Simulation summary

- Na4Ca2Ge2ICl11 (#1), middle dopant pair: GGA-PBEsol pair association energy (negative favors association) -0.023 eV
- Ga7NiSb8 (#42), near pair: LDA (remark: doubtful: it includes the strain energy of another functional's geometry) pair association energy (negative favors association) -0.266 eV
- Zr13V2Ni12Al3 (#1), near pair: r²SCAN (remark: doubtful: it includes the strain energy of another functional's geometry) pair association energy (negative favors association) 0.412 eV
- Pt6NbAl8 (P-31m), far pair: BEEF-vdW (remark: doubtful: it includes the strain energy of another functional's geometry) pair association energy (negative favors association) -0.045 eV
- Ta9Re2Si16 (#1), near pair: r2SCAN+SOC (remark: doubtful: it includes the strain energy of another functional's geometry) pair association energy (negative favors association) -1.278 eV
- Rh9BiP5 (P1), close pair: HSE (remark: doubtful: it includes the strain energy of another functional's geometry) pair association energy (negative favors association) 0.784 eV
- Hf8AgAu7In8 (#115), two solute atoms far from each other: MS-B86bl (remark: doubtful: it includes the strain energy of another functional's geometry) pair association energy (negative favors association) -0.002 eV
- Nb8FeS9 (#1), middle dopant pair: r2SCAN+rVV10 (remark: doubtful: the cells may be in different spin or electronic states, so their differences needn't come from the stated change) pair association energy (negative favors association) 0.229 eV
- Mg9CdAu6 (P-31m), far pair: HSE12s (remark: doubtful: it includes the strain energy of another functional's geometry) pair association energy (negative favors association) -0.016 eV
- Al2In13Ga9Se24 (#143), two solute atoms far from each other: rVV10 pair association energy (negative favors association) -0.088 eV
- Ta4SbS7 (#12), near pair: MS1 (remark: doubtful: it includes the strain energy of another functional's geometry) pair association energy (negative favors association) -0.520 eV
- Ti13Mo13Si2C24 (#1), two solute atoms far from each other: HISS (remark: doubtful: it includes the strain energy of another functional's geometry) pair association energy (negative favors association) -1.612 eV
- TaMo11Ir4 (#1), middle dopant pair: HSE (remark: doubtful: it includes the strain energy of another functional's geometry) pair association energy (negative favors association) 0.063 eV
- Rh6Bi3Te8Se (#1), two solute atoms far from each other: r2SCAN+SOC (remark: doubtful: it includes the strain energy of another functional's geometry) pair association energy (negative favors association) -0.021 eV
- Ga7CoN8 (#69), near pair: HSE (remark: doubtful: it includes the strain energy of another functional's geometry) pair association energy (negative favors association) -0.054 eV
- ZrRu17 (#187), two solute atoms far from each other: PET-OMAD-S (machine-learned potential) pair association energy (negative favors association) 0.099 eV
- Sr2Ga6Al7Si (#1), two solute atoms far from each other: HSE (remark: doubtful: it includes the strain energy of another functional's geometry) pair association energy (negative favors association) -0.005 eV
- K9Ba9Sb8Te (#160), two solute atoms far from each other: r2SCAN+rVV10 pair association energy (negative favors association) 0.137 eV
- Ga2Al4P5Se (Cm), close pair: r2SCAN-L (remark: doubtful: it includes the strain energy of another functional's geometry) pair association energy (negative favors association) 0.162 eV
- Ta3Re3S11Cl (P-1), far pair: optB88-vdW (remark: doubtful: it includes the strain energy of another functional's geometry) pair association energy (negative favors association) 0.112 eV
- Cs7KCd4Pb4 (#1), two solute atoms far from each other: PET-MAD-S 1.6 (machine-learned potential) pair association energy (negative favors association) -0.011 eV
- Na2ZrGe2SO6 (#2), middle dopant pair: rev-vdW-DF2 (remark: doubtful: it includes the strain energy of another functional's geometry) pair association energy (negative favors association) -0.621 eV
- In4Al7GeP12 (#1), middle dopant pair: SOGGA (remark: doubtful: it includes the strain energy of another functional's geometry) pair association energy (negative favors association) -0.202 eV
- La3MnRu5Sb6 (#3), two solute atoms far from each other: r²SCAN (remark: doubtful: the cell, or its vacuum, may be too small for this result) pair association energy (negative favors association) 0.069 eV